formula	method	remark	result
Ru3Al/amorphous HfO2 stack	r²SCAN	a learned potential made the glass; this method failed a lab check: effective work function on HfO₂	effective gate work function φ_m,eff 4.217 eV
crystalline Ta3NbN4 on amorphous ZrO2 with 7 O/nm² between them	r²SCAN	a learned potential made the glass; this method failed its lab check	effective gate work function φ_m,eff 4.912 eV
largely disordered NbTl/amorphous Al2O3 stack	r²SCAN	a learned potential made the glass; this method failed its lab check	effective gate work function φ_m,eff 3.881 eV
Ru3Mo/amorphous SiO2 stack	r²SCAN	a learned potential made the glass	effective gate work function φ_m,eff 4.414 eV; vacuum work function of the separated metal slab 4.407 eV; unrelaxed interfacial separation energy per unit area 1.285 J m⁻²
crystalline W3Y/amorphous ZrO2 stack, with 4.5 O/nm² at the interface	r²SCAN	a learned potential made the glass; this method failed its lab check	effective gate work function φ_m,eff 3.505 eV
Cr3Pt/amorphous Al2O3 stack	r²SCAN	a learned potential made the glass; this method failed a lab check: effective work function on HfO₂	effective gate work function φ_m,eff 4.216 eV
Fe3Mg on amorphous Al2O3	r²SCAN	a learned potential made the glass; this method failed a lab check: effective work function on HfO₂	effective gate work function φ_m,eff 3.540 eV
NbSr on amorphous ZrO2	r²SCAN	a learned potential made the glass; this method failed a lab check: effective work function on HfO₂	effective gate work function φ_m,eff 3.508 eV
largely disordered RuSc/amorphous ZrO2 stack	r²SCAN	a learned potential made the glass; this method failed its lab check	effective gate work function φ_m,eff 3.601 eV
crystalline Hf3ScC4 on amorphous HfSiO4 with 4.5 O/nm² between them	r²SCAN	a learned potential made the glass; this method failed its lab check	effective gate work function φ_m,eff 3.793 eV
TiW/amorphous HfO2 stack	r²SCAN	a learned potential made the glass; this method failed a lab check: effective work function on HfO₂	effective gate work function φ_m,eff 3.648 eV
crystalline NbTaC2/amorphous HfSiO4 stack	r²SCAN	a learned potential made the glass; this method failed its lab check	effective gate work function φ_m,eff 4.451 eV
crystalline MoAlC2 on amorphous HfSiO4 with 2 O/nm² between them	r²SCAN	a learned potential made the glass; this method failed its lab check	effective gate work function φ_m,eff 4.047 eV
crystalline W3Sc/amorphous HfSiO4 stack, with 4.5 O/nm² at the interface	r²SCAN	a learned potential made the glass; this method failed its lab check	effective gate work function φ_m,eff 4.185 eV
crystalline MoVN2/amorphous ZrO2 stack, with 4.5 O/nm² at the interface	r²SCAN	a learned potential made the glass; this method failed its lab check	effective gate work function φ_m,eff 4.799 eV
crystalline Mo3AlN4 on amorphous HfSiO4	r²SCAN	a learned potential made the glass; this method failed its lab check	effective gate work function φ_m,eff 3.931 eV
Mo3Ir/amorphous HfO2 stack	r²SCAN	a learned potential made the glass; this method failed a lab check: effective work function on HfO₂	effective gate work function φ_m,eff 3.955 eV
InZn/amorphous Al2O3 stack	r²SCAN	a learned potential made the glass; this method failed a lab check: effective work function on HfO₂	effective gate work function φ_m,eff 3.800 eV
largely disordered IrPb/amorphous Al2O3 stack, with 7 O/nm² at the interface	r²SCAN	a learned potential made the glass; this method failed its lab check	effective gate work function φ_m,eff 5.204 eV
OsZr/amorphous HfSiO4 stack	r²SCAN	a learned potential made the glass; this method failed a lab check: effective work function on HfO₂	effective gate work function φ_m,eff 3.887 eV
Mn3Ta/amorphous ZrO2 stack	r²SCAN	a learned potential made the glass; this method failed a lab check: effective work function on HfO₂	effective gate work function φ_m,eff 4.143 eV
largely disordered CdNb on amorphous HfO2 with 7 O/nm² between them	r²SCAN	a learned potential made the glass; this method failed its lab check	effective gate work function φ_m,eff 4.165 eV
In3Ir/amorphous Al2O3 stack	r²SCAN	a learned potential made the glass; this method failed a lab check: effective work function on HfO₂	effective gate work function φ_m,eff 3.915 eV
crystalline MoTaN2/amorphous HfO2 stack	r²SCAN	a learned potential made the glass; this method failed its lab check	effective gate work function φ_m,eff 4.833 eV
IrZn/amorphous HfO2 stack	r²SCAN	a learned potential made the glass; this method failed a lab check: effective work function on HfO₂	effective gate work function φ_m,eff 3.999 eV
Pt3In/amorphous ZrO2 stack	r²SCAN	a learned potential made the glass; this method failed a lab check: effective work function on HfO₂	effective gate work function φ_m,eff 4.763 eV
crystalline Ir/amorphous HfSiO4 stack, with 4.5 O/nm² at the interface	r²SCAN	a learned potential made the glass; this method failed its lab check	effective gate work function φ_m,eff 5.946 eV
Ru3Ba on amorphous ZrO2	r²SCAN	a learned potential made the glass; this method failed a lab check: effective work function on HfO₂	effective gate work function φ_m,eff 3.642 eV
crystalline W3Al/amorphous ZrO2 stack, with 4.5 O/nm² at the interface	r²SCAN	a learned potential made the glass; this method failed its lab check	effective gate work function φ_m,eff 3.985 eV
crystalline NbZrC2 on amorphous Al2O3	r²SCAN	a learned potential made the glass; this method failed its lab check	effective gate work function φ_m,eff 3.857 eV
largely disordered PbPd/amorphous Al2O3 stack, with 4.5 O/nm² at the interface	r²SCAN	a learned potential made the glass; this method failed its lab check	effective gate work function φ_m,eff 5.420 eV
Ti3Sb/amorphous HfSiO4 stack	r²SCAN	a learned potential made the glass; this method failed a lab check: effective work function on HfO₂	effective gate work function φ_m,eff 3.912 eV